DFT results

Ga3As2Sb (P3m1, #156) was studied in SevenNet-l3i5 (machine-learned potential) (remark: without LO-TO splitting), where its highest phonon wavenumber at q = 0 (without LO–TO splitting) equals 228 cm-1.